Simulation summary

We ran r2SCAN with the gap of HSE06, with independent particles on triclinic Al₆AgCu₅Si₁₁P₂₀Se₄ in P1 and found that its maximum refractive index over all polarization directions at a wavelength of 1310 nm is 3.12. When chalcopyrite CuBTe₂ is calculated with r2SCAN with the gap of HSE06, with independent particles, the maximum refractive index over all polarization directions at a wavelength of 1310 nm is 3.29.